Relaxed structures from a DFT study of Al(hfac)(CH3) adsorbed on Al/Cu-terminated θ-CuAl2(101)

They can include metastable forms and reference structures, such as a clean host or a free molecule. Learned potentials proposed many of the starting structures, and made any amorphous part.

A slab (Al65C6Cu32F6H4O2), relaxed in rev-vdW-DF2 with the first 40 atoms held:
115
Lattice="14.366 0 0 -5.9777 13.0633 0 0 0 25" pbc="T T F"
Al 4.841 0.175 6
Al 9.481 1.808 6
Al -0.245 3.441 6
Al 4.395 5.074 6
Al 9.035 6.707 6
Al -0.691 8.339 6
Al 3.949 9.972 6
Al 8.589 11.605 6
Cu 0.677 1.055 6.348
Cu 5.317 2.688 6.348
Cu 9.958 4.321 6.348
Cu 0.232 5.954 6.348
Cu 4.872 7.587 6.348
Cu 9.512 9.22 6.348
Cu -0.214 10.852 6.348
Cu 4.426 12.485 6.348
Al 12.49 0.901 6.696
Al 2.764 2.534 6.696
Al 7.404 4.167 6.696
Al -2.322 5.8 6.696
Al 2.318 7.433 6.696
Al 6.958 9.066 6.696
Al -2.768 10.699 6.696
Al 1.872 12.332 6.696
Al 7.045 1.556 7.896
Al 11.685 3.189 7.896
Al 1.959 4.822 7.896
Al 6.599 6.455 7.896
Al -3.127 8.088 7.896
Al 1.513 9.721 7.896
Al 6.153 11.353 7.896
Al -3.573 12.986 7.896
Cu 4.492 1.402 8.244
Cu 9.132 3.035 8.244
Cu -0.594 4.668 8.244
Cu 4.046 6.301 8.244
Cu 8.686 7.934 8.244
Cu -1.04 9.567 8.244
Cu 3.6 11.2 8.244
Cu 8.24 12.833 8.244
Al 10.007 0.64 8.575
Al 0.296 2.291 8.59
Al 4.967 3.912 8.569
Al 9.6 5.533 8.624
Al -0.126 7.179 8.595
Al 4.504 8.819 8.577
Al 9.135 10.438 8.596
Al -0.596 12.072 8.582
Al 12.458 0.842 9.686
Al -2.321 5.777 9.749
Al 2.313 7.387 9.749
Al 2.741 2.491 9.754
Al 7.38 4.114 9.769
Al 6.938 9.009 9.764
Al -2.798 10.666 9.766
Al 1.843 12.269 9.758
Cu 3.604 0.103 10.143
Cu 8.261 1.723 10.144
Cu 3.207 5.011 10.143
Cu -1.912 8.291 10.128
Cu 7.378 11.529 10.145
Cu -1.421 3.378 10.244
Cu 7.842 6.625 10.151
Cu 2.735 9.88 10.15
Al 5.716 1.522 10.507
Al 10.324 3.191 10.521
Al 0.662 4.774 10.5
Al 5.298 6.432 10.508
Al 9.907 8.093 10.489
Al 0.189 9.697 10.502
Al 4.83 11.271 10.495
Al 0.967 0.032 10.591
Al 9.903 0.503 11.615
Al 4.945 3.872 11.617
Al -0.252 7.135 11.599
Al 9.063 10.41 11.646
Al 9.543 5.515 11.719
Al 4.411 8.715 11.688
Al -0.684 12.003 11.656
Cu 11.959 1.877 11.884
Cu 7.399 0.33 12.03
Al 0.123 2.405 12.046
Cu 2.481 3.633 11.991
Cu 7.025 5.248 12.047
Cu -2.772 6.942 11.997
Cu 1.9 8.465 12.009
Cu 6.534 10.117 12.03
Cu -3.227 11.812 12.029
Al 2.711 1.238 12.322
Al 12.136 4.584 12.343
Al 6.495 12.606 12.323
Al 7.429 2.845 12.353
Al 6.969 7.743 12.357
Al -2.779 9.421 12.359
Al 1.865 11 12.352
Al 2.082 6.072 12.561
O -0.096 3.245 13.803
C -1.246 4.047 14.173
Al 1.664 3.676 14.261
O 1.413 5.544 14.317
F 11.911 2.018 14.628
C -0.924 5.323 14.854
C 0.244 5.984 14.913
C 12.248 3.234 15.129
F 1.039 8.222 15.082
F 11.09 3.896 15.394
H -1.763 5.777 15.384
C 0.432 7.215 15.764
C 2.285 3.008 15.979
H 2.177 1.915 16.053
H 3.346 3.252 16.145
F -0.74 7.69 16.237
F 12.861 2.996 16.319
H 1.702 3.461 16.798
F 1.229 6.937 16.831

A slab (Al65C6Cu32F6H4O2), relaxed in rev-vdW-DF2 with the first 40 atoms held:
115
Lattice="14.366 0 0 -5.9777 13.0633 0 0 0 25" pbc="T T F"
Al 4.841 0.175 6
Al 9.481 1.808 6
Al -0.245 3.441 6
Al 4.395 5.074 6
Al 9.035 6.707 6
Al -0.691 8.339 6
Al 3.949 9.972 6
Al 8.589 11.605 6
Cu 0.677 1.055 6.348
Cu 5.317 2.688 6.348
Cu 9.958 4.321 6.348
Cu 0.232 5.954 6.348
Cu 4.872 7.587 6.348
Cu 9.512 9.22 6.348
Cu -0.214 10.852 6.348
Cu 4.426 12.485 6.348
Al 12.49 0.901 6.696
Al 2.764 2.534 6.696
Al 7.404 4.167 6.696
Al -2.322 5.8 6.696
Al 2.318 7.433 6.696
Al 6.958 9.066 6.696
Al -2.768 10.699 6.696
Al 1.872 12.332 6.696
Al 7.045 1.556 7.896
Al 11.685 3.189 7.896
Al 1.959 4.822 7.896
Al 6.599 6.455 7.896
Al -3.127 8.088 7.896
Al 1.513 9.721 7.896
Al 6.153 11.353 7.896
Al -3.573 12.986 7.896
Cu 4.492 1.402 8.244
Cu 9.132 3.035 8.244
Cu -0.594 4.668 8.244
Cu 4.046 6.301 8.244
Cu 8.686 7.934 8.244
Cu -1.04 9.567 8.244
Cu 3.6 11.2 8.244
Cu 8.24 12.833 8.244
Al 10.035 0.654 8.577
Al 0.301 2.274 8.596
Al 4.935 3.908 8.582
Al 9.56 5.539 8.575
Al -0.149 7.19 8.591
Al 4.521 8.81 8.569
Al 9.154 10.432 8.624
Al -0.572 12.078 8.595
Al -2.354 5.74 9.685
Al -2.767 10.676 9.748
Al 12.47 0.844 9.764
Al 2.734 2.502 9.766
Al 7.374 4.105 9.757
Al 2.295 7.39 9.755
Al 6.934 9.013 9.769
Al 1.867 12.285 9.75
Cu 3.62 0.127 10.128
Cu -1.456 3.364 10.145
Cu 3.157 5.003 10.144
Cu 7.815 6.622 10.144
Cu 2.76 9.91 10.143
Cu 8.266 1.716 10.15
Cu -1.868 8.277 10.244
Cu 7.396 11.523 10.151
Al 5.721 1.533 10.502
Al 10.362 3.105 10.494
Al 5.27 6.421 10.507
Al 9.878 8.09 10.521
Al 0.217 9.672 10.499
Al 4.852 11.33 10.508
Al -4.905 12.991 10.489
Al 0.521 4.931 10.591
Al 0.229 2.246 11.646
Al 9.457 5.401 11.615
Al 4.499 8.771 11.617
Al -0.698 12.034 11.598
Al 9.943 0.551 11.688
Al 4.848 3.839 11.656
Al 9.096 10.414 11.72
Cu -2.853 6.774 11.882
Cu 7.432 0.3 12.009
Cu 12.066 1.953 12.03
Cu 2.305 3.649 12.03
Cu 6.953 5.229 12.03
Al -0.325 7.305 12.046
Cu 2.035 8.533 11.994
Cu 6.578 10.146 12.046
Cu -3.217 11.841 11.997
Al 12.027 4.44 12.323
Al 2.262 6.137 12.323
Al -2.679 9.482 12.342
Al 2.752 1.256 12.359
Al 7.397 2.836 12.351
Al 6.983 7.744 12.353
Al 6.523 12.642 12.357
Al 1.635 10.971 12.56
O -0.547 8.146 13.801
C -1.698 8.945 14.172
Al 1.212 8.577 14.262
O 0.957 10.445 14.317
F -2.908 6.915 14.622
C -1.379 10.22 14.854
C -0.212 10.884 14.912
F 6.539 0.068 15.07
C -2.568 8.129 15.127
F -3.726 8.789 15.398
H -2.218 10.674 15.384
C -0.026 12.117 15.76
H 1.735 6.804 16.036
C 1.821 7.9 15.981
H 2.873 8.163 16.169
F -1.197 12.58 16.248
F -1.953 7.885 16.314
H 1.215 8.326 16.797
F 0.788 11.849 16.816

A slab (Al65C6Cu32F6H4O2), relaxed in rev-vdW-DF2 with the first 40 atoms held:
115
Lattice="14.366 0 0 -5.9777 13.0633 0 0 0 25" pbc="T T F"
Al 4.841 0.175 6
Al 9.481 1.808 6
Al -0.245 3.441 6
Al 4.395 5.074 6
Al 9.035 6.707 6
Al -0.691 8.339 6
Al 3.949 9.972 6
Al 8.589 11.605 6
Cu 0.677 1.055 6.348
Cu 5.317 2.688 6.348
Cu 9.958 4.321 6.348
Cu 0.232 5.954 6.348
Cu 4.872 7.587 6.348
Cu 9.512 9.22 6.348
Cu -0.214 10.852 6.348
Cu 4.426 12.485 6.348
Al 12.49 0.901 6.696
Al 2.764 2.534 6.696
Al 7.404 4.167 6.696
Al -2.322 5.8 6.696
Al 2.318 7.433 6.696
Al 6.958 9.066 6.696
Al -2.768 10.699 6.696
Al 1.872 12.332 6.696
Al 7.045 1.556 7.896
Al 11.685 3.189 7.896
Al 1.959 4.822 7.896
Al 6.599 6.455 7.896
Al -3.127 8.088 7.896
Al 1.513 9.721 7.896
Al 6.153 11.353 7.896
Al -3.573 12.986 7.896
Cu 4.492 1.402 8.244
Cu 9.132 3.035 8.244
Cu -0.594 4.668 8.244
Cu 4.046 6.301 8.244
Cu 8.686 7.934 8.244
Cu -1.04 9.567 8.244
Cu 3.6 11.2 8.244
Cu 8.24 12.833 8.244
Al 10.029 0.645 8.584
Al 0.315 2.269 8.59
Al 4.943 3.914 8.573
Al 9.61 5.548 8.6
Al -0.156 7.186 8.596
Al 4.523 8.795 8.616
Al 9.143 10.443 8.563
Al -0.557 12.086 8.581
Al 7.382 4.094 9.722
Al 2.294 7.386 9.75
Al -2.786 10.696 9.706
Al 12.466 0.851 9.751
Al 2.753 2.495 9.763
Al -2.331 5.757 9.849
Al 6.956 9.026 9.777
Al 1.865 12.264 9.769
Cu 3.651 0.112 10.127
Cu 8.275 1.706 10.148
Cu -1.445 3.349 10.13
Cu 3.189 4.999 10.146
Cu 7.363 11.544 10.116
Cu 7.843 6.637 10.191
Cu 2.778 9.886 10.162
Cu -1.897 8.283 10.253
Al 5.727 1.503 10.509
Al 10.386 3.084 10.482
Al 0.636 4.787 10.513
Al 5.267 6.44 10.532
Al 9.956 8.011 10.471
Al 0.215 9.697 10.516
Al 4.864 11.292 10.525
Al -4.897 13.041 10.475
Al 9.106 10.477 11.453
Al 4.869 3.823 11.639
Al 9.536 5.39 11.581
Al -0.148 7.122 11.617
Al 9.965 0.541 11.653
Al 0.232 2.242 11.686
Al 4.524 8.754 11.703
Al -0.679 11.989 11.693
Cu 7.426 0.328 12.038
Cu 12.082 1.931 12.033
Cu 2.346 3.624 12.034
Cu 6.978 5.189 11.954
Cu 1.961 8.509 12.036
Cu -3.198 11.854 11.984
Cu 6.671 10.141 12.086
Cu -2.712 6.827 12.187
Al 7.396 2.822 12.349
Al 12.034 4.387 12.337
Al -2.801 9.498 12.317
Al 6.537 12.629 12.348
Al 2.787 1.25 12.36
Al 2.353 6.122 12.354
Al 7.103 7.742 12.379
Al 1.878 11.012 12.353
O -3.646 8.96 13.885
O 8.176 7.882 13.956
Al 8.946 9.596 13.983
C -3.199 7.58 14.093
F -1.037 8.52 14.469
C 8.816 6.846 14.635
C 10.157 6.712 14.692
F 6.692 5.802 14.888
C -1.984 7.683 15.001
F -1.399 6.479 15.204
H 10.537 5.864 15.266
C 7.89 6.038 15.499
C 8.632 10.593 15.627
H -5.246 11.579 15.586
F 8.423 4.846 15.841
H 7.557 10.753 15.799
F -2.279 8.194 16.228
H 9.047 10.046 16.488
F 7.592 6.7 16.652

A slab (Al65C6Cu32F6H4O2), relaxed in rev-vdW-DF2 with the first 40 atoms held:
115
Lattice="14.366 0 0 -5.9777 13.0633 0 0 0 25" pbc="T T F"
Al 4.841 0.175 6
Al 9.481 1.808 6
Al -0.245 3.441 6
Al 4.395 5.074 6
Al 9.035 6.707 6
Al -0.691 8.339 6
Al 3.949 9.972 6
Al 8.589 11.605 6
Cu 0.677 1.055 6.348
Cu 5.317 2.688 6.348
Cu 9.958 4.321 6.348
Cu 0.232 5.954 6.348
Cu 4.872 7.587 6.348
Cu 9.512 9.22 6.348
Cu -0.214 10.852 6.348
Cu 4.426 12.485 6.348
Al 12.49 0.901 6.696
Al 2.764 2.534 6.696
Al 7.404 4.167 6.696
Al -2.322 5.8 6.696
Al 2.318 7.433 6.696
Al 6.958 9.066 6.696
Al -2.768 10.699 6.696
Al 1.872 12.332 6.696
Al 7.045 1.556 7.896
Al 11.685 3.189 7.896
Al 1.959 4.822 7.896
Al 6.599 6.455 7.896
Al -3.127 8.088 7.896
Al 1.513 9.721 7.896
Al 6.153 11.353 7.896
Al -3.573 12.986 7.896
Cu 4.492 1.402 8.244
Cu 9.132 3.035 8.244
Cu -0.594 4.668 8.244
Cu 4.046 6.301 8.244
Cu 8.686 7.934 8.244
Cu -1.04 9.567 8.244
Cu 3.6 11.2 8.244
Cu 8.24 12.833 8.244
Al 10.019 0.642 8.577
Al 0.289 2.281 8.586
Al 4.928 3.915 8.598
Al 9.586 5.534 8.595
Al -0.125 7.19 8.582
Al 4.522 8.818 8.577
Al 9.146 10.443 8.595
Al -0.585 12.078 8.583
Al 12.46 0.83 9.721
Al 2.74 2.46 9.736
Al 2.311 7.405 9.723
Al 7.371 4.116 9.761
Al -2.335 5.795 9.752
Al 6.94 9.015 9.765
Al -2.772 10.65 9.758
Al 1.848 12.291 9.754
Cu 8.26 1.729 10.148
Cu 7.809 6.624 10.136
Cu 2.755 9.917 10.115
Cu 7.381 11.517 10.141
Cu 3.635 0.084 10.153
Cu -1.455 3.388 10.189
Cu 3.158 5.016 10.192
Cu -1.881 8.261 10.161
Al 5.703 1.528 10.518
Al 10.332 3.147 10.518
Al 5.268 6.427 10.513
Al 9.889 8.073 10.482
Al 0.191 9.686 10.515
Al 4.833 11.324 10.499
Al -4.886 12.919 10.504
Al 0.55 4.908 10.561
Al 0.247 2.186 11.591
Al 9.482 5.475 11.631
Al 4.444 8.752 11.642
Al 9.936 0.557 11.657
Al 4.867 3.857 11.666
Al 9.054 10.388 11.674
Al -0.652 12.005 11.662
Cu 12.047 1.924 11.943
Al -0.27 7.235 11.893
Cu 1.954 8.526 11.928
Cu 7.417 0.351 12.036
Cu 2.343 3.567 11.963
Cu 6.971 5.247 12.037
Cu -2.854 6.909 12.008
Cu 6.539 10.137 12.037
Cu -3.178 11.752 12.043
Al 12.054 4.499 12.299
Al 1.901 11.03 12.329
Al 6.497 12.624 12.346
Al 2.745 1.195 12.353
Al 7.389 2.855 12.351
Al 2.174 6.099 12.416
Al 6.958 7.744 12.353
Al -2.806 9.359 12.351
O -0.213 6.952 13.804
O -1.724 4.718 14.084
C 0.937 6.173 14.225
Al -1.983 6.617 14.253
C -0.593 4.213 14.72
C 0.589 4.854 14.776
F 12.758 2.062 14.869
F 1.95 8.238 14.917
H 1.381 4.361 15.345
C 1.677 6.97 15.298
C -0.878 2.99 15.548
F 2.859 6.365 15.601
F 0.253 2.388 15.976
C -2.563 7.068 16.054
H 10.744 6.813 16.21
H -2.444 8.144 16.252
F 0.969 7.066 16.46
F 12.752 3.316 16.646
H -1.967 6.519 16.8
